DFT results

Within optB88-vdW//r2SCAN+rVV10, RuO4 adsorbed on a full inhibitor layer of CF3COOH (bound by CF3COOH + OH* → C2O2F3* + H2O; 3.4 per nm²) on amorphous SiO2 with 4.1 OH/nm² (lateral cell area: 1.45 nm²) (remark: not checked against measurements; one patch of a glass that a learned potential made; the slab has a lower form) is found to have a molecular adsorption energy (negative if bound) of -0.49 eV.
Within r2SCAN+rVV10, (diethylamino)trimethylsilane adsorbed on amorphous Al2O3 with 7.2 OH per nm² (1.11 nm² cell) (remark: not checked against measurements; one patch of a glass that a learned potential made; the slab has a lower form) is found to have a molecular adsorption energy (negative if bound) of -1.09 eV.
Within r2SCAN+rVV10, MoOF4 adsorbed on a full inhibitor layer of acetylacetone (enol) (bound by Hacac → C5H7O2* + ½ H2; 2.7 per nm²), less one molecule per cell, on bare (110) face of tungsten (lateral cell area: 1.48 nm²) (remark: not checked against measurements) is found to have a molecular adsorption energy (negative if bound) of -4.58 eV.
Within r2SCAN+rVV10, MoO2Cl2 adsorbed on a full inhibitor layer of pivalic acid (bound by tBuCOOH → C5H9O2* + ½ H2; 3.9 per nm²), less one molecule per cell, on bare TiN(100) surface (lateral cell area: 1.78 nm²) (remark: not checked against measurements; it binds more strongly between the inhibitors; the adsorbed precursor is ionized, so this holds only at about one per cell) is found to have a molecular adsorption energy (negative if bound) of -0.81 eV.
MoO2Cl2 adsorbed on a full inhibitor layer of 3-hexyne (bound by hexyne → C6H9* + ½ H2; 3.3 per nm²), less one molecule per cell, on bare (110) face of molybdenum (lateral cell area: 1.54 nm²) was studied in optB88-vdW//r2SCAN+rVV10 (remark: not checked against measurements), where its molecular adsorption energy (negative if bound) equals -4.10 eV.
HfCl4 adsorbed on a full inhibitor layer of HCOOH (bound by HCOOH + NH2* → CHO2* + NH3; 4.3 per nm²) on a-Si3N4 with 4.3 NH2/nm² and 4.3 NH/nm² (lateral cell area: 1.16 nm²) was studied in rev-vdW-DF2//r2SCAN+rVV10 (remark: not checked against measurements; one patch of a glass that a learned potential made; the slab has a lower form), where its molecular adsorption energy (negative if bound) equals -1.37 eV.
Within optB88-vdW//r2SCAN+rVV10, HfCl4 adsorbed on bare (110) face of copper (lateral cell area: 1.08 nm²) (remark: not checked against measurements) is found to have a molecular adsorption energy (negative if bound) of -1.75 eV.
Within RPBE//r2SCAN+rVV10, H2 adsorbed on a full inhibitor layer of bis(dimethylamino)dimethylsilane (bound by SiMe2(NMe2)2 → SiC6H17N2* + ½ H2; 1.9 per nm²) on bare (0001) face of ruthenium (lateral cell area: 1.57 nm²) (remark: r2SCAN+rVV10 missed its lab check on layers' densities and losses; the reference surface relaxed to a lower form) is found to have a molecular adsorption energy (negative if bound) of 0.12 eV.
MoCl5 adsorbed on a full inhibitor layer of acetic acid (bound by AcOH + OH* → C2H3O2* + H2O; 6.7 per nm²), less one molecule per cell, on amorphous HfO2 with 6.7 OH per nm² (1.19 nm² cell) was studied in rev-vdW-DF2//r2SCAN+rVV10 (remark: not checked against measurements; includes a rearrangement of the surface; one patch of a glass that a learned potential made), where its molecular adsorption energy (negative if bound) equals -1.21 eV.